Au_i in sinoite (Si2N2O) (in the energetically most favorable arrangement on its migration route) was studied in HSE06 (remark: not checked against measurements), where its lowest principal value of the force dipole tensor at defect charge q = +1, Fermi level at the top of the valence band (positive when it dilates the crystal) equals 0.1 eV, its intermediate principal component of the defect elastic dipole in charge state +1, Fermi energy at the valence-band maximum, positive for a defect that expands the host equals 0.8 eV and its maximum principal elastic dipole, charge +1, E_F − E_VBM = 0 (positive for expansion) equals 2.2 eV. Ta_Hf-C_O in m-HfO2 (ground-state configuration in each charge state) was studied in HSE06 (remark: the supercell may bias an open shell's anisotropy; not checked against measurements), where its lowest principal value of the force dipole tensor at defect charge q = +2, Fermi level at the top of the valence band (positive when it dilates the crystal) equals -3.3 eV, its intermediate principal component of the defect elastic dipole in charge state +2, Fermi energy at the valence-band maximum, positive for a defect that expands the host equals 2.0 eV and its maximum principal elastic dipole, charge +2, E_F − E_VBM = 0 (positive for expansion) equals 6.1 eV. Within HSE06, O_i-Mg_Si in 4H-SiC (ground-state configuration in each charge state) (remark: not checked against measurements) is found to have a lowest principal value of the force dipole tensor at defect charge q = -2, Fermi level at the top of the valence band (positive when it dilates the crystal) of 15.3 eV, an intermediate principal component of the defect elastic dipole in charge state -2, Fermi energy at the valence-band maximum, positive for a defect that expands the host of 24.2 eV and a maximum principal elastic dipole, charge -2, E_F − E_VBM = 0 (positive for expansion) of 35.8 eV. Within DD-r2SCAN, Au on Si's site next to S on Si's site in diamond cubic Si [Fd-3m] (in its lowest form at each charge) is found to have a lowest principal value of the force dipole tensor at defect charge q = -1, Fermi level at the top of the valence band (positive when it dilates the crystal) of 0.6 eV, an intermediate principal component of the defect elastic dipole in charge state -1, Fermi energy at the valence-band maximum, positive for a defect that expands the host of 1.5 eV and a maximum principal elastic dipole, charge -1, E_F − E_VBM = 0 (positive for expansion) of 1.5 eV. Fe on Ga's site next to S on N's site in wurtzite GaN [P63mc] (in its lowest form at each charge) was studied in r²SCAN (remark: not checked against measurements), where its lowest principal value of the force dipole tensor at defect charge q = +1, Fermi level at the top of the valence band (positive when it dilates the crystal) equals 12.8 eV, its intermediate principal component of the defect elastic dipole in charge state +1, Fermi energy at the valence-band maximum, positive for a defect that expands the host equals 18.1 eV and its maximum principal elastic dipole, charge +1, E_F − E_VBM = 0 (positive for expansion) equals 18.1 eV. K_i-B_Si in quartz (SiO2) [#154] (ground-state configuration in each charge state) was studied in HSE06 (remark: depends on the cell's size; not checked against measurements), where its minimum principal component of the elastic dipole tensor for q = 0 (positive = expansive) equals -0.9 eV, its middle principal value of the elastic dipole tensor P_ij at q = 0 (positive = expands the crystal) equals 3.8 eV and its largest principal value of the elastic dipole tensor in charge state 0 (positive for lattice expansion) equals 11.0 eV. Within DD-r2SCAN, C_Si-C_Si in beta-Si3N4 (ground-state configuration in each charge state) (remark: the pair may not be bound; not checked against measurements) is found to have a minimum principal component of the elastic dipole tensor for q = 0 (positive = expansive) of -24.7 eV, a middle principal value of the elastic dipole tensor P_ij at q = 0 (positive = expands the crystal) of -16.8 eV and a largest principal value of the elastic dipole tensor in charge state 0 (positive for lattice expansion) of -8.1 eV. Within r²SCAN, B on Al's site next to Sc on Al's site in wurtzite AlN [P63mc] (in its lowest form at each charge) (remark: not checked against measurements) is found to have a lowest principal value of the force dipole tensor at defect charge q = +1, Fermi level at the top of the valence band (positive when it dilates the crystal) of -3.2 eV, an intermediate principal component of the defect elastic dipole in charge state +1, Fermi energy at the valence-band maximum, positive for a defect that expands the host of 3.9 eV and a maximum principal elastic dipole, charge +1, E_F − E_VBM = 0 (positive for expansion) of 9.3 eV. Within r²SCAN, interstitial Mn in theta-Al2O3 [C2/m] (in the lowest form on its migration path) (remark: the supercell may bias an open shell's anisotropy; not checked against measurements) is found to have a lowest principal value of the force dipole tensor at defect charge q = +2, Fermi level at the top of the valence band (positive when it dilates the crystal) of 6.7 eV, an intermediate principal component of the defect elastic dipole in charge state +2, Fermi energy at the valence-band maximum, positive for a defect that expands the host of 20.9 eV and a maximum principal elastic dipole, charge +2, E_F − E_VBM = 0 (positive for expansion) of 34.2 eV. Within r²SCAN, Si_Ga-Si_As in zincblende GaAs [#216] (ground-state configuration in each charge state) is found to have a minimum principal component of the elastic dipole tensor for q = 0 (positive = expansive) of -2.4 eV, a middle principal value of the elastic dipole tensor P_ij at q = 0 (positive = expands the crystal) of -2.1 eV and a largest principal value of the elastic dipole tensor in charge state 0 (positive for lattice expansion) of -2.1 eV. Within DD-r2SCAN, S_O-Li_Ga in monoclinic Ga2O3 (ground-state configuration in each charge state) (remark: not checked against measurements) is found to have a lowest principal value of the force dipole tensor at defect charge q = -2, Fermi level at the top of the valence band (positive when it dilates the crystal) of 10.1 eV, an intermediate principal component of the defect elastic dipole in charge state -2, Fermi energy at the valence-band maximum, positive for a defect that expands the host of 14.2 eV and a maximum principal elastic dipole, charge -2, E_F − E_VBM = 0 (positive for expansion) of 16.4 eV. V_O-Y_Hf in tetragonal HfSiO4 [#141] (ground-state configuration in each charge state) was studied in DD-r2SCAN (remark: not checked against measurements), where its lowest principal value of the force dipole tensor at defect charge q = -1, Fermi level at the top of the valence band (positive when it dilates the crystal) equals 3.3 eV, its intermediate principal component of the defect elastic dipole in charge state -1, Fermi energy at the valence-band maximum, positive for a defect that expands the host equals 9.1 eV and its maximum principal elastic dipole, charge -1, E_F − E_VBM = 0 (positive for expansion) equals 9.6 eV. Nb_Zr-N_O in monoclinic ZrO2 (ground-state configuration in each charge state) was studied in r²SCAN (remark: the pair may not be bound; the supercell may bias an open shell's anisotropy; not checked against measurements), where its lowest principal value of the force dipole tensor at defect charge q = -2, Fermi level at the top of the valence band (positive when it dilates the crystal) equals 1.3 eV, its intermediate principal component of the defect elastic dipole in charge state -2, Fermi energy at the valence-band maximum, positive for a defect that expands the host equals 1.5 eV and its maximum principal elastic dipole, charge -2, E_F − E_VBM = 0 (positive for expansion) equals 11.1 eV. Within HSE06, Ag on Zn's site next to In on Zn's site in wurtzite ZnO [P63mc] (in its lowest form at each charge) (remark: not checked against measurements) is found to have a minimum principal component of the elastic dipole tensor for q = 0 (positive = expansive) of 12.3 eV, a middle principal value of the elastic dipole tensor P_ij at q = 0 (positive = expands the crystal) of 14.0 eV and a largest principal value of the elastic dipole tensor in charge state 0 (positive for lattice expansion) of 14.1 eV. Within HSE06, Y_Ge-Y_Ge in α-quartz GeO2 [#152] (ground-state configuration in each charge state) (remark: depends on the cell's size; not checked against measurements) is found to have a minimum principal component of the elastic dipole tensor for q = 0 (positive = expansive) of 0.4 eV, a middle principal value of the elastic dipole tensor P_ij at q = 0 (positive = expands the crystal) of 6.2 eV and a largest principal value of the elastic dipole tensor in charge state 0 (positive for lattice expansion) of 10.1 eV. Vanadium at the boron position in cubic BAs (ground-state configuration in each charge state) was studied in r²SCAN (remark: not checked against measurements), where its lowest principal value of the force dipole tensor at defect charge q = -1, Fermi level at the top of the valence band (positive when it dilates the crystal) equals 9.8 eV, its intermediate principal component of the defect elastic dipole in charge state -1, Fermi energy at the valence-band maximum, positive for a defect that expands the host equals 9.8 eV and its maximum principal elastic dipole, charge -1, E_F − E_VBM = 0 (positive for expansion) equals 11.3 eV.